Calculated properties

formula; case; theory; remark; integrated IR absorption intensity per cell, polarised along the surface normal [km/mol]
hydroxylated α-cristobalite SiO₂(101) (single silanols, 4.9 OH/nm²); "band of the Si-O stretch of OH bonded to Si (mixed with the motion of the slab's own bonds; bend of OH bonded to Si; the higher in wavenumber of 2 such; 6 modes per cell) at the reacting site after the step Zr-O-H* + HfCl4 → Zr-O-HfCl3* + HCl (earlier: ZrCl4 binds at O-H and loses Cl as HCl, then H2O replaces the grafted group's Cl with OH, releasing HCl (three times)), slab model with a cell area of 1.6 nm²"; DFT-PBEsol; "not checked against measurements; the product may have lower forms"; 67